{"formula": "CuPt2", "sg": "R-3m, no. 166", "xc": "PBEsol", "density of states within about 0.2 eV of the Fermi level [states/eV per atom]": 0.939, "mean Fermi velocity [10⁵ m/s]": 4.873}
{"formula": "(100)-oriented FeLiN surface", "sg": "Pmn2_1, no. 31", "case": "5.7 Å film", "xc": "N12", "density of states within about 0.2 eV of the Fermi level [states/eV per atom]": 0.424, "spin polarisation near the Fermi level [%]": -42.88, "largest spin moment on one atom [μB]": 1.934}
{"formula": "(10-10)-oriented MgPtSn surface", "sg": "P-62m, no. 189", "case": "17.2 Å film", "xc": "r2SCAN+D3(BJ)", "remark": "doubtful", "density of states within about 0.2 eV of the Fermi level [states/eV per atom]": 0.320}
{"formula": "(001)-oriented η-AuSn4 surface", "sg": "Ccce, no. 68", "case": "6.5 Å film", "xc": "optB88-vdW", "remark": "doubtful", "density of states within about 0.2 eV of the Fermi level [states/eV per atom]": 0.559}